Computed values

According to DFT (PBEsol), V4WFe in Cmmm has a θD^el of 476.6 K. At the r2SCAN meta-GGA level, intermetallic V3WRu2 in P4/mmm, no. 123 shows a ΔHf of -0.27 eV/atom.